DFT results

transition-state theory on rev-vdW-DF2//r2SCAN+rVV10 predicts that the reaction Mo(C6H6)2 → Mo(C6H6)* + C6H6 on AlN(0001), with NH2 on three in four of the top Al atoms and NH3 on the rest (1.00 nm² cell, gas at 10 Pa) (remark: this method missed its lab check on sticking probabilities; a lower path may exist; a structure isn't fully relaxed; an upper limit; from a constrained structure, not a true saddle; the polar slab has an unscreened field; with estimated vibrations) has a log10 of the reactive sticking probability at 250 °C of -20.0.

optB88-vdW//rev-vdW-DF2 predicts that *CH2C(CH)C(CH2)O → *CH2C(C)C(CH2)O + *H over Ru(10-11) (remark: the same calculation in rev-vdW-DF2 missed its lab check) has an E_TS − E_IS, with the adsorbed reactant as initial state of 0.60 eV.